Calculated properties

According to GGA-PBEsol, Ta3MoSiP3 (space group Amm2) has a bulk elastic modulus of 209 GPa.

According to GAM, SrSbO2Cl (space group Cmcm) has a bulk elastic modulus of 43 GPa.

According to SevenNet-0 (machine-learned potential), Pb3SeO4I2 (space group Amm2) has a bulk elastic modulus of 25 GPa.

According to r²SCAN, Sr2PdPtGe6 (strontium palladium platinum germanide) (space group Amm2) has a bulk elastic modulus of 84 GPa.

According to HSE06+D3(BJ), InGa3Sb4Se4 (space group Cm) has a bulk elastic modulus of 28 GPa.

At the vdW-DF3-opt2 level, La4O (space group Pm-3m) shows a bulk elastic modulus of 52 GPa.

According to GGA-PBEsol, BaCa2O3 (barium calcium oxide) (space group Immm) has a bulk elastic modulus of 86 GPa.

At the PET-OMAD-S (machine-learned potential) level, Cu4TiTe2S2 (space group Fmm2) shows a bulk elastic modulus of 71 GPa.

At the LDA level, ScAgCd2 (space group Fm-3m) shows a bulk elastic modulus of 99 GPa.

At the PET-OMat-S (machine-learned potential) level, the Ti-Pt-Al compound Ti2PtAl3 (space group R-3m) shows a bulk elastic modulus of 136 GPa.

At the GGA-PBEsol level, LiCuAl2Se4 (lithium copper aluminum selenide) (space group I-4) shows a bulk elastic modulus of 55 GPa.

According to GGA-PBEsol, V (space group Im-3m) has a bulk elastic modulus of 198 GPa. In the lab, V (Im-3m) shows a bulk modulus of 161.9 GPa (298 K).

According to MACE-MPA-0 (machine-learned potential), the Zr-Cu-Ga compound ZrCuGa2 (space group P4/nmm) has a bulk elastic modulus of 106 GPa.

According to GGA-PBEsol, In6PSb3As2 (space group C2) has a bulk elastic modulus of 50 GPa.

According to optB88-vdW, Cs2AgRhCl6 (space group P-3m1) has a bulk elastic modulus of 15 GPa.

At the LDA level, the Ta-V-Pd-Al compound TaVPd2Al2 (space group P-4m2) shows a bulk elastic modulus of 164 GPa.

At the MACE-MPA-0 (machine-learned potential) level, HfRu2P2 (space group I4/mmm) shows a bulk elastic modulus of 220 GPa.

At the GGA-PBEsol level, KRbZrClI3Br2 (space group P1) shows a bulk elastic modulus of 10 GPa.

At the HSE level, Ca2ZnNSb (space group P4/mmm) shows a bulk elastic modulus of 69 GPa.

At the GGA-PBEsol level, the Ru-Au compound RuAu (space group P4/nmm) shows a bulk elastic modulus of 222 GPa.

According to SevenNet-l3i5 (machine-learned potential), Mg4ZnTe5 (space group R3m) has a bulk elastic modulus of 33 GPa.

According to PET-OMAD-S+D3(BJ) (machine-learned potential), BiSbS2Te (space group P2/m) has a bulk elastic modulus of 45 GPa.

At the r²SCAN+rVV10 level, the Zn-Al compound Zn3Al (space group I4/mmm) shows a bulk elastic modulus of 92 GPa.

According to r²SCAN, Tl2In2Br5Cl (space group P1) has a bulk elastic modulus of 15 GPa.